Calculated properties

With DFT-r2SCAN, we obtain for alpha-Bi2O3 [P21/c] a D_calc of 9.27 g/cm3, a formation energy ΔEcp relative to the most competing phases of -44 meV per atom and a cohesive energy of 3.90 eV per atom. In the lab, it shows a density of 9200 kg/m³, or 9.2 g/cm³ (monoclinic) and a cohesive energy of 1735.6 kJ/mol, or 3.5977 eV per atom (298 K, standard enthalpy of atomisation).

With DFT-r2SCAN, we obtain for ScRhB [P-62m] a D_calc of 6.82 g/cm3, a formation energy ΔEcp relative to the most competing phases of 107 meV per atom, a cohesive energy of 6.06 eV per atom and a total DOS at the Fermi energy of 0.31 per eV per atom.

With optB86b-vdW, we obtain for Li2Hg2Te3 [R-3m] a D_calc of 6.20 g/cm3, a formation energy ΔEcp relative to the most competing phases of 107 meV per atom and a total DOS at the Fermi energy of 0.14 per eV per atom.

With r2SCAN+rVV10, we obtain for Bi2MnSnS6 [P21/c, monoclinic] a D_calc of 5.68 g/cm3, a formation energy ΔEcp relative to the most competing phases of 14 meV per atom and a cohesive energy of 3.64 eV per atom.

Calculations on CrNi2Ga2 [P-3m1, trigonal] with DFT-r2SCAN yield a D_calc of 7.43 g/cm3, a formation energy ΔEcp relative to the most competing phases of 142 meV per atom, a cohesive energy of 3.87 eV per atom and a total DOS at the Fermi energy of 0.42 per eV per atom.

Calculations on Y2Cu5Bi [Amm2, orthorhombic] with DFT-r2SCAN yield a D_calc of 7.57 g/cm3, a formation energy ΔEcp relative to the most competing phases of 205 meV per atom, a cohesive energy of 3.97 eV per atom and a total DOS at the Fermi energy of 0.37 per eV per atom.

With DFT-r2SCAN, we obtain for W2RhZn [P4/mmm] a D_calc of 15.07 g/cm3, a formation energy ΔEcp relative to the most competing phases of 56 meV per atom, a cohesive energy of 5.90 eV per atom and a total DOS at the Fermi energy of 0.41 per eV per atom.

Calculations on SiF4 [I-43m] with DFT-r2SCAN yield a D_calc of 2.24 g/cm3 and a cohesive energy of 5.02 eV per atom. Experimentally, it has a density of 2.18 g/cm³.

Calculations on ZrNiAg2 [Pmma] with DFT-r2SCAN yield a D_calc of 9.01 g/cm3, a formation energy ΔEcp relative to the most competing phases of 49 meV per atom, a cohesive energy of 4.20 eV per atom and a total DOS at the Fermi energy of 0.33 per eV per atom.

With DFT-r2SCAN, we obtain for KFeCrV2O8(OH) [P21/m] a D_calc of 3.42 g/cm3 and a cohesive energy of 5.31 eV per atom.

Calculations on Y7Ge [P63/mmc, hexagonal] with DFT-r2SCAN yield a D_calc of 4.50 g/cm3, a formation energy ΔEcp relative to the most competing phases of 154 meV per atom, a cohesive energy of 4.24 eV per atom and a total DOS at the Fermi energy of 0.84 per eV per atom.

With r2SCAN+rVV10, we obtain for PtSi2As4 [P-3] a D_calc of 6.22 g/cm3, a formation energy ΔEcp relative to the most competing phases of 27 meV per atom and a cohesive energy of 4.29 eV per atom.